First-principles data

Pd$_4$Pt$_4$Mg(100) in I4/mmm, tetragonal, t$_{film}$ = 8.3 Å
functional: DFT (PBEsol)
work function: 5.1 eV

Ba3Pd2Cu2 in C2/m, (010) surface, 10.9 Å film
functional: DFT (PBEsol)
work function: 2.6 eV

dinickel silicide (Ni$_2$Si), (100)-cut slab, ≈8 Å thick, Ni → Co substitution at the outermost Ni sites
functional: PBEsol+SOC
work function: 4.8 eV

Rh$_2$Cr(001) in I4/mmm, tetragonal, t$_{film}$ = 11.0 Å
functional: r2SCAN meta-GGA
work function: 4.6 eV

Ag2AsSe3 in Imm2, (010) surface, 12.0 Å film
functional: r2SCAN+D4
remark: doubtful
work function: 5.4 eV

MoNb$_2$(001) in I4/mmm, tetragonal, t$_{film}$ = 14.6 Å
functional: SG4
work function: 3.7 eV

VPt3 in P63/mmc, (0001) surface, 6.7 Å film
functional: HSE06 hybrid DFT
remark: doubtful
work function: 5.1 eV

Sc6Ag5Sn, (001) film, about 7 Å thick ({110} on the underlying cubic axes), with Cu for the outermost Ag
functional: r2SCAN meta-GGA
work function: 3.5 eV

Au$_5$Pd$_4$Sc(001) in P-1, triclinic, t$_{film}$ = 12.1 Å
functional: WC
work function: 5.0 eV

Mo$_2$TaTi(001) in Cmcm, orthorhombic, t$_{film}$ = 4.5 Å
functional: DFT (PBEsol)
work function: 4.6 eV

RhLaSb$_2$(100) in P4/nmm, tetragonal, t$_{film}$ = 13.1 Å
functional: DFT (PBEsol)
work function: 3.7 eV

Nb$_2$Ta$_9$(001) in C2/m, monoclinic, t$_{film}$ = 10.9 Å
functional: DFT (PBEsol)
work function: 3.8 eV

Sn$_2$AuCo$_3$(10-10) in P-3m1, trigonal, t$_{film}$ = 11.2 Å
functional: DFT (PBEsol)
work function: 4.6 eV

Ga$_4$InAs$_2$Sb$_3$(100) in I-4m2, tetragonal, t$_{film}$ = 6.4 Å
functional: r2SCAN+rVV10
remark: doubtful
work function: 4.7 eV

BiSnIn(100) in I4mm, tetragonal, t$_{film}$ = 3.6 Å
functional: SOGGA
work function: 4.0 eV

FeCo2B, (010) film, about 10 Å thick, with Mn for the outermost Co
functional: HSEsol
remark: doubtful
work function: 3.7 eV

CaLaS2, (110) film, about 12 Å thick ({100} on the underlying cubic axes), with Sr for the outermost Ca
functional: MS0
work function: 1.5 eV

GaIrZr$_4$(100) in I422, tetragonal, t$_{film}$ = 6.6 Å
functional: r2SCAN+SOC
work function: 3.4 eV

Ni$_2$Ca(10-10) in P6$_3$/mmc, hexagonal, t$_{film}$ = 4.3 Å
functional: r2SCAN meta-GGA
remark: doubtful
work function: 2.6 eV

SnPdS(010) in Pca2$_1$, orthorhombic, t$_{film}$ = 6.1 Å
functional: DFT (PBEsol)
work function: 3.9 eV

Sn$_2$PdLa(001) in Cmcm, orthorhombic, t$_{film}$ = 6.9 Å
functional: r2SCAN meta-GGA
work function: 4.0 eV

LiNbO3-type ReLiO$_3$(11-20), t$_{film}$ = 5.1 Å
functional: r2SCAN+rVV10
work function: 3.9 eV

La3GeN, (100) film, about 10 Å thick (on the ordered crystal's own axes), with Lu for the outermost La
functional: HSE06 hybrid DFT
work function: 2.3 eV

CeNiSb2 in P4/nmm, (101) surface, 11.8 Å film
functional: mTASK
work function: 4.1 eV